First-principles data

Crystal; Space group; Case; Functional; Remark; Result
GaAs; F4̄3m; knocked-on arsenic atom, bonded to 4 Ga, 144-atom cell at 0 K, kicked about 3° off [-1-1-1], 3° from pointing at a bonded neighbour, on a line that passes 0.1 Å from the Ga atom 2.5 Å ahead, one trajectory after a recoil of 10.9 eV; r2SCAN molecular dynamics; -; "PKA displacement at t = 61.81 fs 0.53 Å; PKA displacement at t = 89.45 fs 0.15 Å; PKA displacement at t = 136.28 fs 0.08 Å; PKA displacement at t = 203.78 fs 0.10 Å; PKA displacement at t = 301.28 fs 0.48 Å; PKA displacement at t = 451.28 fs 0.32 Å"
O_Ti in TiSi(210) (Si/Ti-terminated, site depth 3.1 Å); -; axes b < c < a, O relaxes off the site; RPBE on rescaled rev-vdW-DF2 geometries; the same calculation in rev-vdW-DF2 missed its lab check on pure metals; "O_Ti defect formation energy with chemical potentials from gas-phase H₂O minus H₂ for O and the elemental solid for Ti 2.87 eV; solute segregation energy (zero at the corresponding site 5.1 Å deep, negative where this site is more stable) -0.79 eV"
HCHO/Ru(0001), clean surface; -; coverage 0.99 per nm², intact; r2SCAN+rVV10; this method missed its lab check; adsorption energy E_ads (negative = exothermic) -1.59 eV
gas-phase dissociative electron attachment e⁻ + SnH(NMe2) → SnH⁻ + NMe2; -; -; PBE0-D3(BJ)//ωB97X-D3(BJ); not checked against measurements; thermochemical onset at 0 K 1.39 eV
the reaction NH3* → NH2* + H* on Ir(111) precovered with 3.1 acac per nm²; -; 1.61 nm² cell, acac: acetylacetonate; optB88-vdW//rev-vdW-DF2; "not checked against measurements; the layer rearranges into a higher form than its reference, and a lower one may exist; the layer rearranges into a lower form than its reference; the layer has a lower arrangement that the search missed; the search may have missed a lower arrangement of the layer"; reaction energy with each species adsorbed separately 0.65 eV
AlH(N(CH3)2)2 adsorbed on Al-terminated Al3Ta(110); -; -; RPBE//rev-vdW-DF2; the same calculation in rev-vdW-DF2 missed its lab check; "E_ads (negative if bound) -1.71 eV; ΔE_form (ref. Al(s), CH₄(g), NH₃(g), H₂(g)) 2.85 eV"
N₂O on C-type (bixbyite) In₂O₃(111) after fluorination to 10.1 F per square nanometre; -; coverage 0.56 per nm², intact; ωB97M-V//r2SCAN+rVV10; "not checked against measurements; one of several forms of this termination"; adsorption energy E_ads (negative = exothermic) -0.60 eV
4H-SiC; P6₃mc; H at an interstitial site (Hᵢ), 4H polytype, charge 0, spin 1/2, about C3v symmetry, nucleus: Si with 4 C at 1.88 to 1.90 Å, 3.65 Å from the atom with the most spin, mean of 3 alike; DFT-HSE06; this charge is never the stable one; "net unpaired spin inside the atomic Voronoi polyhedron 0.005 electrons; atomic s spin population ρs (PAW sphere) 0.001 electrons; p-orbital spin population in the atom's PAW sphere 0.001 electrons; d contribution to the site's PAW-sphere spin magnetisation 0.001 electrons"
alpha-Al₂O₃; R3̄c; native Al interstitial (Alᵢ), charge +2, spin 1/2, about C3 symmetry; DD-PBE0 on HSE06 geometries; this charge is never the stable one; "integrated spin density summed over all Al sites 0.57 electrons; integrated spin density summed over all O sites 0.43 electrons"
clean W(110); -; "reaction Hf(NEtMe)4 → C12H31HfN4* + H* (by C-H scission; Hf(NEtMe)4 = tetrakis(ethylmethylamido)hafnium) at a full inhibitor layer of butanethiol (bound by BuSH → C4H9* + S* + ½ H2; 2.7 per nm²), less one molecule per cell,, 1.48 nm² cell"; rev-vdW-DF2//r2SCAN+rVV10; "not checked against measurements; a product has no bond to the surface, and might desorb"; E(adsorbed products) − E(separated reactants) -0.72 eV
gaseous GaClBr; -; name: bromochlorogallium; ωB97M-V//ωB97X-D3(BJ); -; "energy change on structural relaxation of the cation after vertical ionization -1.16 eV; energy change of the anion on relaxation from the neutral geometry -0.66 eV"
a-InGaZnO (In:Ga:Zn = 4:2:3); -; "In atom (bonded to 5 O; 3.47 Å from the defect) at an O vacancy (charge +2; the missing O was bonded to 2 In and 2 Zn; nearest metals In at 2.2 Å, Zn at 2.3 Å, Zn at 2.4 Å, In at 2.5 Å and In at 3.4 Å)"; DFT-r2SCAN; "such values missed their lab check, which had only other elements; a learned potential made the glass"; "¹¹⁵In C_Q -140 MHz; quadrupole asymmetry parameter η 0.59"
NiAl; Pm3̄m; free-standing [110] nanowire (d = 0.61 nm), 10 atoms per repeat, as Al5Ni5; DFT-r2SCAN; "not checked against measurements; magnetic here, unlike the bulk, perhaps spuriously"; "energy ΔE above the bulk crystalline phase (T = 0 K) 1.205 eV per atom; energy relative to bulk, normalised to the nominal surface area (T = 0 K) 2.50 J/m2"
bare Cu(111); -; "F atom (bonded to 3 Cu of the surface; one of 3 alike) of reacted BrF3 (split into Br (on Cu) and 3 × F (on Cu)), coverage 1.14 per nm²"; r2SCAN+rVV10; other products may be lower; "shortest adsorbate–surface F–Cu distance 2.02 Å; length of the longest bond from fluorine to surface copper 2.11 Å; height relative to the topmost heavy atom of the surface before adsorption 1.4 Å"
beta-Si₃N₄; -; substitutional Sn impurity at the Si site (Sn_Si), in its lowest form at each charge; DFT-r2SCAN; not checked against measurements; "algebraically smallest eigenvalue of Pij, the elastic dipole tensor, in the 0 charge state (positive if the crystal expands) 16.1 eV; intermediate principal elastic dipole component, charge 0 (sign convention: positive = expansive) 19.4 eV; largest principal value of the elastic dipole tensor in charge state 0 (positive for lattice expansion) 20.3 eV"
gas-phase abstraction Cu(iPr-amd) + H → Cu(CH3CH(CH3)NC(CH3)NC(CH3)CH3) + H2; -; iPr-amd: N,N'-diisopropylacetamidinate; ωB97X-D3(BJ); -; "R_C–H (reacting bond in reactant 1) 1.11 Å; Mayer's bond order for the reacting carbon-hydrogen bond in the first-listed reactant 0.90; net charge on the Cu atom in reactant 1 by Hirshfeld partitioning 0.36 e; Hirshfeld charge of the reaction-site C atom in the first reactant -0.01 e"